According to GFN1-xTB (tight binding), InGaP2 (P3m1, No. 156) (-3% strain along [1-100], no Poisson relaxation) has a strain energy of 7.953 meV per atom and a uniaxial stress σ (positive in tension) of -3.604 GPa.

According to PET-MAD-S 1.6+D3(BJ) (machine-learned potential), RuO4 (C2/c, No. 15) ((100) plane strained biaxially by +1.5%, remaining dimensions unchanged) has a strain energy of 0.611 meV per atom and an average in-plane stress (tensile positive) of 0.415 GPa.

At the PBE+D3(BJ) level, Sn5S3Se7 (Cm, No. 8) (shear strain of +4.5% between the [010] and [100] directions) shows a strain energy of 4.732 meV per atom and a τ of 1.361 GPa.

At the PBE level, α-CsSnI3 (-0.8% uniaxial strain parallel to [001]) shows a strain energy of 0.369 meV per atom and a uniaxial stress σ (positive in tension) of -0.293 GPa.

At the rigid-ion Morse (force field) level, GeSi3O8 (P3, No. 143) (+0.8% uniaxial strain parallel to [0001]) shows a strain energy of 0.641 meV per atom and a uniaxial stress σ (positive in tension) of 1.442 GPa.

At the PET-OMat-S+D3(BJ) (machine-learned potential) level, a two-dimensional crystal of TiSn2Se6 (uniaxial strain of -3% parallel to the shortest primitive vector) shows a strain energy of 6.524 meV per atom and a 2D uniaxial stress σ (positive in tension) of -1.778 N/m.

According to PET-OMat-S (machine-learned potential), Mg3FeB8 (Cmmm, No. 65) ((001) plane strained biaxially by +1.5%, remaining dimensions unchanged) has a strain energy of 4.905 meV per atom and an average in-plane stress (tensile positive) of 5.557 GPa.

At the PBE level, hcp Tc (+2.4% uniaxial strain parallel to [1-100]) (remark: doubtful) shows a strain energy of 9.215 meV per atom.